DFT results

Crystal	Space group	Case	Functional	Remark	Result
W(110) (clean surface)	-	Cl atom (in Cl3Hf; bonded to Hf) of the adsorbed product of the step HfCl4 → HfCl3* + Cl*, areal coverage of 0.88 per square nanometer	r2SCAN on r2SCAN+rVV10 geometries	the product may have lower forms	Bader charge of Cl (ground state) -0.64 e
CH2CHC on a C54 TiSi2(131) surface terminated by both Si and Ti atoms (indexed with a < b < c)	-	-	r2SCAN+rVV10//rev-vdW-DF2	the same calculation in rev-vdW-DF2 missed its lab check	formation energy (against CH4(g) and H2(g)) 2.92 eV
theta-TaN	P-6m2, no. 187	substitutional oxygen on the nitrogen site	r2SCAN	a doubtful electronic state; not checked against measurements	relaxation volume 0.3 Å³; slope of the formation energy with tensile biaxial strain in the (001) plane 23 meV/%; slope of the formation energy with tensile strain under uniaxial stress along [100] 8 meV/%
layer of atomic O on the Si-terminated CoSi2(111) surface	-	4.0 × 10¹⁴ O atoms/cm²	rev-vdW-DF2	this method missed its lab check on pure metals; the thin clean slab is slightly more stable with its upper planes slid	mean adsorption energy per O atom (O taken from gaseous H2O minus H2, negative if exothermic) -0.30 eV
SiIOH_ads → SiOH_ads + I_ads on silicon-terminated tetragonal WSi2(112)	-	-	rev-vdW-DF2	-	Si-I distance in the transition state (breaking bond) 2.69 Å; magnitude of the transition state's imaginary frequency (rigid slab) 16 cm-1; net Bader charge on the adsorbate in the transition state -0.19 e; zero-point correction to the forward barrier -0.02 eV
C in place of one Si atom 2.1 Å below the Ru/Si-terminated CsCl-type RuSi(110) surface	-	C relaxes off the site	rev-vdW-DF2	-	height of C above the clean surface's top atoms -1.25 Å; displacement of C from the lattice site 1.28 Å; distance from C to the nearest Ru 1.98 Å; distance from C to the nearest Si 2.13 Å; Bader charge of C -0.85 e; largest displacement of a host atom 0.48 Å
InGaZnO4	P2/m	N on O's site, with its cations ordered, on the O site with 2 Ga + 2 Zn neighbours at a mean 2.03 Å, net spin 1 μB at charge 0 and 0 μB at charge -1	HSE06	such values missed their lab check	relaxation energy (charge 0, from the geometry of charge -1) 1.03 eV; Huang Rhys factor (charge 0, from the geometry of charge -1) 36; effective phonon energy (charge 0, along the 0/-1 configuration coordinate) 24 meV; relaxation energy (charge -1, from the geometry of charge 0) 1.18 eV; Huang Rhys factor (charge -1, from the geometry of charge 0) 36; effective phonon energy (charge -1, along the 0/-1 configuration coordinate) 29 meV
amorphous In-Ga-Zn oxide (In:Ga:Zn = 2:1:1)	-	Ga atom (bonded to 4 O at 1.80 to 1.90 Å), defect-free, quenched sample 3	LAK on r2SCAN geometries	such values missed their lab check; a learned potential made the glass	quadrupole coupling C_Q of ⁷¹Ga 17.4 MHz